DFT results

[OFR2] SnSr3Ba3GeO2 in R-3m (remark: doubtful: the cell and its end members may not have kept one structure): formation energy referenced to the R-3m phases of Ba3Sr3Sn2O2 and Ba3Sr3Ge2O2 = 3.357 meV atom⁻¹
[PET-OMat-S (machine-learned potential)] Al4In2PSb5 in P1, neutral In antisite on the Al site (InAl) (site 4 of 4), 24-site supercell, all Δμ = 0 relative to the elemental phases: formation enthalpy = 0.3 eV
[DFT (PBEsol)] LaRuSbO6 in P312, (11-20) surface, 7.9 Å film: net magnetic moment μ = 0.2 μ_B/atom
[r2SCAN meta-GGA] Pt5Rh3Ag in Fmm2: mean separation ⟨d⟩ between silver and its 12 closest neighbors = 2.785 Å